- Zr4RhGe (zirconium rhodium germanide) (space group I422), (100) facet, 6.5 Å film: r2SCAN meta-GGA mean distance to the nearest neighbour 2.686 Å, distance between the film's outermost nuclei 4.835 Å, shortest distance between two atoms 2.590 Å
- KRb2Tl3I6 (potassium rubidium thallium iodide) (space group C2/m): GGA-PBEsol (remark: doubtful: it relaxed to a cell whose proportions differ from the given one's by over 8%) electron effective mass 0.39 m_e
- KCNSe(010) slab (space group Pbcm), 6.7 Å film: HSE06@PBE computed band gap 4.70 eV
- orthorhombic CaTiO3 (space group Pnma), Ta substituting for Ti, 12.5% Ta: r2SCAN meta-GGA lattice constant a 5.476 Å, lattice constant b 7.662 Å, lattice constant c 5.382 Å, mean distance from the doped site to its 6 nearest neighbours 1.975 Å, change in volume per atom 1.339 %